Computed values

Ti4SiPN2 (space group P-6m2) | r²SCAN | reflectivity (450 nm): 53 % | reflectivity (550 nm): 60 % | reflectivity (633 nm): 59 % | reflectivity (650 nm): 59 %
Zr4Co3Al16 (space group P4/mmm) | r²SCAN | reflectivity (450 nm): 48 % | reflectivity (550 nm): 50 % | reflectivity (633 nm): 54 % | reflectivity (650 nm): 54 %
MgAu4 (space group I4/m) | r²SCAN | reflectivity (450 nm): 55 % | reflectivity (550 nm): 68 % | reflectivity (633 nm): 80 % | reflectivity (650 nm): 81 %
MnRuPtZn (space group F-43m) | r²SCAN | reflectivity (450 nm): 53 % | reflectivity (550 nm): 53 % | reflectivity (633 nm): 59 % | reflectivity (650 nm): 58 %
Mg2Rh2PdZn5 (space group P4/mbm) | r²SCAN | reflectivity (450 nm): 43 % | reflectivity (550 nm): 53 % | reflectivity (633 nm): 57 % | reflectivity (650 nm): 58 %
Ru4Al3Si (space group P4/mmm) | r²SCAN | reflectivity (450 nm): 36 % | reflectivity (550 nm): 25 % | reflectivity (633 nm): 30 % | reflectivity (650 nm): 38 %
Ca2Au8Sn (space group C2/m) | r²SCAN | reflectivity (450 nm): 61 % | reflectivity (550 nm): 69 % | reflectivity (633 nm): 70 % | reflectivity (650 nm): 71 %
BiIn2Se4 (space group Imma) | r2SCAN+rVV10 | reflectivity (450 nm): 37 % | reflectivity (550 nm): 33 % | reflectivity (633 nm): 30 % | reflectivity (650 nm): 29 %
Zr3TiRh4 (space group P4/mmm) | r²SCAN | reflectivity (450 nm): 44 % | reflectivity (550 nm): 47 % | reflectivity (633 nm): 53 % | reflectivity (650 nm): 54 %
CuGeSe3 (space group C2/m) | r2SCAN+rVV10 | reflectivity (450 nm): 32 % | reflectivity (550 nm): 31 % | reflectivity (633 nm): 36 % | reflectivity (650 nm): 37 %
Zr2RhGe (space group Pmc2_1) | r²SCAN | reflectivity (450 nm): 51 % | reflectivity (550 nm): 56 % | reflectivity (633 nm): 57 % | reflectivity (650 nm): 57 %
Ta4NbMn (space group P4/mmm) | r²SCAN | reflectivity (450 nm): 55 % | reflectivity (550 nm): 57 % | reflectivity (633 nm): 58 % | reflectivity (650 nm): 58 %
HoRu4B4 (space group I4_1/acd) | r²SCAN | reflectivity (450 nm): 53 % | reflectivity (550 nm): 56 % | reflectivity (633 nm): 56 % | reflectivity (650 nm): 56 %
Y2Pd2Sn (space group C2/c) | r²SCAN | reflectivity (450 nm): 38 % | reflectivity (550 nm): 54 % | reflectivity (633 nm): 59 % | reflectivity (650 nm): 59 %
Ba2Au6Ge (space group P-3m1) | r²SCAN | reflectivity (450 nm): 50 % | reflectivity (550 nm): 60 % | reflectivity (633 nm): 59 % | reflectivity (650 nm): 59 %
Y2RuGe (space group P2_1/m) | r²SCAN | reflectivity (450 nm): 50 % | reflectivity (550 nm): 51 % | reflectivity (633 nm): 54 % | reflectivity (650 nm): 55 %